{"compound": "Mn₂Ni₄GaAl", "space_group": "P4/mmm, #123", "method": "r²SCAN", "avg. Bader vol. (Mn) [Å^3]": 10.8, "avg. Bader vol. (Ni) [Å^3]": 13.9, "avg. Bader vol. (Ga) [Å^3]": 12.4, "avg. Bader vol. (Al) [Å^3]": 6.3}